First-principles data

At the r2SCAN level, the (010) face of orthorhombic BaTeF6 (space group Fdd2) (top layer F, then F) shows a F surface-atom displacement along the outward normal, referenced to the slab center of 0.18 angstrom.

At the r2SCAN level, the (100) surface of La2MgCu2 (space group P4/mbm) (ending in half a plane of Mg over Cu) shows a Mg surface-atom displacement along the outward normal, referenced to the slab center of -0.29 angstrom.

According to r2SCAN, the (001) face of orthorhombic Sc6AsS4 (space group Cmcm) (top layer half a plane of Sc, then S and Sc) has a Sc surface-atom displacement along the outward normal, referenced to the slab center of -0.33 angstrom.

According to r2SCAN, the (11-20) surface of UPdSn (space group P63/mmc) (ending in UPdSn over UPdSn) has a U surface-atom displacement along the outward normal, referenced to the slab center of -0.07 angstrom, a Pd surface-atom displacement along the outward normal, referenced to the slab center of -0.19 angstrom and a Sn surface-atom displacement along the outward normal, referenced to the slab center of 0.15 angstrom.

At the r2SCAN level, the (11-20) face of trigonal intermetallic Nb2Ru (space group P-3m1) (top layer Nb2Ru, then Nb2Ru) shows a Nb surface-atom displacement along the outward normal, referenced to the slab center of 0.00 angstrom and a Ru surface-atom displacement along the outward normal, referenced to the slab center of -0.21 angstrom.

According to r2SCAN, the (0001) face of trigonal silver titanium sulfide AgTi3S6 (space group P-31c) (top layer half a plane of Ag, then 3 S) has an Ag surface-atom displacement along the outward normal, referenced to the slab center of -0.27 angstrom.

According to r2SCAN, the (10-10) surface of Ta7Nb2 (space group P-3m1) (ending in Ta2Nb over 3 Ta) has a Nb surface-atom displacement along the outward normal, referenced to the slab center of -0.18 angstrom.

At the r2SCAN level, the (110) face of orthorhombic intermetallic YMg4Cu (space group Cmmm) (top layer half a plane of Mg, then Mg and Mg) shows a Mg surface-atom displacement along the outward normal, referenced to the slab center of -0.22 angstrom.

According to r2SCAN, the (100) surface of A15 Mo3Pt (space group Pm-3n) (ending in half a plane of Mo over Mo2Pt) has a Mo surface-atom displacement along the outward normal, referenced to the slab center of -0.20 angstrom.

At the r2SCAN level, the (001) face of tetragonal manganese palladium sulfide MnPd5S (space group P4/mmm) (top layer half a plane of S, then 2 Pd) shows a S surface-atom displacement along the outward normal, referenced to the slab center of -0.34 angstrom.

According to r2SCAN, the (10-11) face of hexagonal intermetallic WRu3 (space group P6_3/mmc) (top layer 2 Ru, then WRu) has a Ru surface-atom displacement along the outward normal, referenced to the slab center of -0.13 angstrom.

At the r2SCAN level, the (103) face of tetragonal LiErO2 (top layer Er, then O) shows an Er surface-atom displacement along the outward normal, referenced to the slab center of -0.22 angstrom.

At the r2SCAN level, the (10-10) face of hexagonal intermetallic CsK2 (space group P6_3/mmc) (top layer Cs2K, then 2 K) shows a Cs surface-atom displacement along the outward normal, referenced to the slab center of -0.17 angstrom and a K surface-atom displacement along the outward normal, referenced to the slab center of 0.06 angstrom.

According to r2SCAN, the (010) face of orthorhombic intermetallic CuAl (space group Pnma) (top layer CuAl, then CuAl) has a Cu surface-atom displacement along the outward normal, referenced to the slab center of 0.03 angstrom and an Al surface-atom displacement along the outward normal, referenced to the slab center of 0.06 angstrom.

At the r2SCAN+rVV10 level, the (001) surface of InBi (space group P4/nmm) (ending in Bi over 2 In) shows a Bi surface-atom displacement along the outward normal, referenced to the slab center of -0.06 angstrom.

According to r2SCAN+rVV10, the (10-12) face of trigonal Ba3TeS2 (space group P-3m1) (top layer Ba3TeS2, then Ba3TeS2) has a S surface-atom displacement along the outward normal, referenced to the slab center of -0.13 angstrom and a Te surface-atom displacement along the outward normal, referenced to the slab center of 0.17 angstrom.